{"formula": "La2Sn2O7", "sg": "P21/c", "xc": "DFT (r2SCAN)", "volume [Å³/atom]": 15.1}